Calculated properties

Ba₄O₁₁Zr₄ (No. 123) | DFT (r2SCAN) | bulk modulus: 151 GPa
Ge₆Pu₄Tc₇ (No. 229) | DFT (PBEsol) | bulk modulus: 173 GPa
1T-RhTe₂ (No. 164) | r2SCAN+rVV10 | bulk modulus: 59 GPa
Pd₁₂Sb₃Zn (No. 123) | DFT (r2SCAN) | bulk modulus: 161 GPa
Ba₂BiNaSe (No. 194) | DFT (r2SCAN) | bulk modulus: 29 GPa
GeHf₂Si₃ (No. 119) | DFT (r2SCAN) | bulk modulus: 132 GPa
BaCuSi₂ThZn (No. 156) | DFT (PBEsol) | bulk modulus: 74 GPa
Cl₄₈GdNaPb₆Th₈ (No. 147) | r2SCAN+rVV10 | bulk modulus: 19 GPa
B₃O₈Tc (No. 4) | r2SCAN+rVV10 | bulk modulus: 18 GPa
BeIn₈PbSe₂₀Zn₅ (No. 82) | r2SCAN+rVV10 | bulk modulus: 40 GPa
Be₄O₅Zn (No. 36) | DFT (r2SCAN) | bulk modulus: 206 GPa
Lu₃O₆Sc (No. 148) | DFT (r2SCAN) | bulk modulus: 168 GPa
Au₃Cd₅ (No. 140) | DFT (r2SCAN) | bulk modulus: 88 GPa
GeNi₂ (No. 11) | DFT (PBEsol) | bulk modulus: 175 GPa
Cl₆Cu₂Re (No. 147) | DFT (r2SCAN) | bulk modulus: 12 GPa
NiZn₂ (No. 35) | DFT (r2SCAN) | bulk modulus: 141 GPa
O₃Rb₂SbTl (No. 198) | DFT (r2SCAN) | bulk modulus: 23 GPa
HfN₂Ti₃ (No. 38) | r2SCAN+rVV10 | bulk modulus: 213 GPa
AcB₆ (No. 221) | DFT (r2SCAN) | bulk modulus: 179 GPa
NiRhSi₂Y₂ (No. 26) | DFT (r2SCAN) | bulk modulus: 124 GPa
Ga₆Na₄Pt₇ (No. 229) | DFT (r2SCAN) | bulk modulus: 109 GPa
AgAu2V3O12 (C2/c) | r2SCAN+U | bulk modulus: 22 GPa
Ba₂BiInS₅ (No. 62) | r2SCAN+rVV10 | bulk modulus: 36 GPa
Mn₅O₈ (No. 212) | r2SCAN+U | bulk modulus: 147 GPa